When NaPSe2 (space group No. 160) is calculated with RPA@r2SCAN, the heat of formation is -0.4 eV/atom. When MnFeNi4Cu2N2 (space group I4/mmm) is calculated with r2SCAN+rVV10 (remark: not the ground state), the heat of formation is -0.1 eV/atom. When CaAuIn2 (space group No. 63) is calculated with r²SCAN, the heat of formation is -0.6 eV/atom. When Ga2AlBAs4 (space group No. 160) is calculated with HSE06, the heat of formation is -0.3 eV/atom. When LiAg2Si (space group No. 225) is calculated with r2SCAN-L, the heat of formation is 0.0 eV/atom. We ran BEEF-vdW on Pd2Ni4AgAuSn4 (space group Immm) and found that its heat of formation is -0.1 eV/atom. When In7SnPb (space group No. 149) is calculated with HSE06, the heat of formation is 0.0 eV/atom. When NaAgAlF6 (space group C2) is calculated with SevenNet-l3i5 (machine-learned potential) (remark: doubtful), the heat of formation is -2.6 eV/atom. When Ta2PtAl3 (space group No. 156) is calculated with r²SCAN, the heat of formation is -0.3 eV/atom. We ran rev-vdW-DF2 on HgAsAlSeTe3 (space group No. 1) and found that its heat of formation is -0.3 eV/atom. We ran r²SCAN on LaYCu2In6 (space group No. 38) and found that its heat of formation is -0.4 eV/atom. When ScHf2Ir3 (space group P4/mmm) is calculated with HSE06, the heat of formation is -1.1 eV/atom.